When GeTiO4 [Pmmm] is calculated with HSE, the volume is 9.8 Å³/atom.
We ran SG4 on Ti3In [P4/mmm] and found that its density of states within about 0.4 eV of the Fermi level is 1.525 states/eV per atom.
When S substituting for I (site 3 of 6) in MgI2 [P3m1] (1 in 24) is calculated with rVV10, the substitution energy is 1.62 eV.
We ran GGA-PBEsol on PtNi12Sb3 [P4/mmm] and found that its density of states within about 0.4 eV of the Fermi level is 1.167 states/eV per atom, its shear modulus (Hill average) is 83.46 GPa, its Young's modulus (Hill average) is 220.4 GPa, its elastic constant C11 is 293.9 GPa, its elastic constant C12 is 154.9 GPa and its elastic constant C13 is 163.9 GPa.
We ran DFT-LDA on Ba2Sr2Bi2S [I4/mmm] and found that its electron effective mass is 0.18 m_e.
When MnBiSe2I [C2/m] is calculated with r²SCAN (remark: not the ground state), the largest spin moment on one atom is 4.582 μB.
When an As_P center in Ni8In2P [P4/mmm] (1 of 4 replaced) is calculated with HSE, the density of states within about 0.4 eV of the Fermi level is 0.378 states/eV per atom.
When a neutral La vacancy (site 2 of 2) in La3Rh9B2Ge [P-3m1] (30-atom cell, from the pure elements) is calculated with r2SCAN+D3(BJ)-ATM, the formation energy is 6.98 eV.